Calculated properties

Calculations on Zr substituting for Nb in TaNb2W4Mo in Pmmm (1 in 8) with r²SCAN yield a substitution energy of 0.75 eV. With DFT-LDA, we obtain for a substitutional Al impurity (Al_C) (site 1 of 2) in graphite (C) in P6₃/mmc (1 out of 48) (remark: doubtful: it includes the strain energy of another functional's geometry) a substitution energy of 7.45 eV.